First-principles data

r²SCAN predicts that orthorhombic nickel gold fluoride NiAuF [Pmn2<sub>1</sub>] has a second-order elastic constant C<sub>11</sub> of 140 GPa, a second-order elastic constant C<sub>12</sub> of 40.8 GPa, a second-order elastic constant C<sub>13</sub> of 52.3 GPa, a second-order elastic constant C<sub>22</sub> of 124 GPa, a second-order elastic constant C<sub>23</sub> of 47.4 GPa and a second-order elastic constant C<sub>33</sub> of 76.4 GPa. r²SCAN predicts that Ca2MgPt2Al3 [Cm] has a second-order elastic constant C<sub>11</sub> of 79.6 GPa, a second-order elastic constant C<sub>12</sub> of 32.8 GPa, a second-order elastic constant C<sub>13</sub> of 31.0 GPa, a second-order elastic constant C<sub>22</sub> of 135 GPa, a second-order elastic constant C<sub>23</sub> of 67.5 GPa and a second-order elastic constant C<sub>33</sub> of 113 GPa. r²SCAN+rVV10 predicts that C14H30N2O14 [P-1] has a second-order elastic constant C<sub>11</sub> of 73.9 GPa, a second-order elastic constant C<sub>12</sub> of 12.2 GPa, a second-order elastic constant C<sub>13</sub> of 18.1 GPa, a second-order elastic constant C<sub>22</sub> of 20.6 GPa, a second-order elastic constant C<sub>23</sub> of 13.4 GPa and a second-order elastic constant C<sub>33</sub> of 36.6 GPa. r²SCAN+rVV10 predicts that triclinic C<sub>14</sub>H<sub>26</sub>Cu<sub>2</sub>N<sub>4</sub>O<sub>10</sub> [P-1] has a second-order elastic constant C<sub>24</sub> of 5.4 GPa, a second-order elastic constant C<sub>25</sub> of -0.7 GPa, a second-order elastic constant C<sub>26</sub> of 2.6 GPa, a second-order elastic constant C<sub>34</sub> of 16.3 GPa, a second-order elastic constant C<sub>35</sub> of 7.3 GPa and a second-order elastic constant C<sub>36</sub> of -5.8 GPa.